Formula & Space group & Method & Result \\
\hline
Cr$_5$MoSi$_2$ & No. 115 & r2SCAN meta-GGA & main component V$_{zz}$ of the EFG tensor at Mo 7.06 ×10²¹ V/m²; EFG asymmetry parameter η at the Mo site 0.16; absolute value of the nuclear quadrupole coupling constant of molybdenum 3.76 MHz; highest nuclear quadrupole resonance frequency of molybdenum 1.12 MHz; main component V$_{zz}$ of the EFG tensor at Si -0.98 ×10²¹ V/m²; EFG asymmetry parameter η at the Si site 0.19 \\
Sn$_2$InCuBa & No. 44 & r2SCAN meta-GGA & stiffness coefficient c$_{44}$ 31.1 GPa; stiffness coefficient c$_{55}$ 36.7 GPa; stiffness coefficient c$_{66}$ 31.0 GPa \\
SnGaAu$_5$ & No. 123 & r2SCAN meta-GGA & shortest Au–Ga bond length 2.63 Å; shortest Au–Sn bond length 2.98 Å \\
Pt$_2$PdYGe$_2$ & No. 164 & r2SCAN meta-GGA & dip position in the reflection spectrum 400 nm; reflectivity at the bottom of the spectral dip 35 % \\
Pd$_2$Ba$_2$SbAs & No. 187 & r2SCAN+rVV10 & volume-normalised absorption cross-section of a small spherical particle in water over 400–700 nm 30 μm²/μm³; volume-normalised absorption cross-section of a small spherical particle in water over 700–1350 nm 7.3 μm²/μm³ \\
Ti$_{19}$Se$_{20}$ & No. 1 & r2SCAN meta-GGA & net magnetization 0.00 μ_B/atom \\
C8H7NO4 & P21/c & r2SCAN+rVV10 & cell volume per atom 9.6 Å³/atom \\
Ta3AsTe3 & P63/m & r2SCAN meta-GGA & volume-normalised absorption cross-section of a small spherical particle in water over 400–700 nm 13 μm²/μm³; volume-normalised absorption cross-section of a small spherical particle in water over 700–1350 nm 5.5 μm²/μm³ \\